Calculated properties

At the r2SCAN level, a vacant N site near the interface of SiO2 on Si3N4 (3.6 Å into the amorphous Si3N4 from interface 2, at a site bonded to 3 Si) (remark: one site in one model; shallow levels aren't counted) shows a stable charge with the Fermi level at the VBM of amorphous Si3N4 of 1 e and a stable charge with the Fermi level at the CBM of amorphous Si3N4 of -1 e.